Computed values

Within DFT-PBEsol, rhombohedral Cr2Ti2HfN5 (space group R3m, rhombohedral) (R3m-ordered, unlike-pair fraction 20%) is found to have a mean density of states in a window of roughly ±0.4 eV centred on EF of 0.474 states/eV per atom, a spin polarisation near the Fermi level of 23.17 %, a largest atomic spin magnetic moment of 2.167 μB and a total energy with respect to the R-3m-ordered phase of 25.80 meV atom⁻¹.